First-principles data

Calculations on Cl1 Fe1 Na1 O6 (P312, No. 149) with MACE-MPA-0+D3(BJ) (machine-learned potential) (remark: doubtful: it relaxed to a cell whose proportions differ from the given one's by over 8%) yield a C44 of 21.65 GPa, a ν_H of 0.298, a polycrystalline longitudinal elastic wave velocity v_l of 5.436 km/s, a polycrystalline transverse sound velocity of 2.916 km/s and a Debye temperature (elastic) of 425.9 K. With HSE06 hybrid DFT, we obtain for ordered Cs₀.₅Rb₁.₅Se (P-4m2, No. 115) a cell length a of 5.778 Å, a cell parameter along the c axis of 8.171 Å, a theoretical density of 3.331 g/cc, an average distance from each atom to its closest neighbor of 3.527 Å and an average bond length from Se to its 8 closest atoms of 3.538 Å. With r2SCAN meta-GGA, we obtain for B7P2As3Sb2 (R3m) (+3.6% biaxial strain in the (11-20) plane) a lowest zone-center optical phonon frequency (negative if imaginary) of 64.15 1/cm. Calculations on Al1 Ga3 In1 P5 (Imm2, No. 44) with r2SCAN+D4 yield a cell volume per atom of 21 Å³/atom. With MACE-MPA-0 (machine-learned potential), we obtain for Cu1 Pd2 Sn1 (I4/mmm, No. 139) (-4.5% biaxial strain in the (010) plane) a cell volume per atom of 15 Å³/atom. With HSE06 hybrid DFT, we obtain for C9 Ge1 Sn2 (P3m1, No. 156) an electronic DOS in a window of about ±0.4 eV centered on the Fermi energy of 0.127 states/eV per atom. Calculations on Hf1 Mo1 Ta2 (P4/mmm, No. 123) with HSE06 hybrid DFT yield a calculated band gap of 0.0 eV. With MS-B86bl, we obtain for H6 Os1 Th1 (R-3m, No. 166) a calculated band gap of 2.2 eV.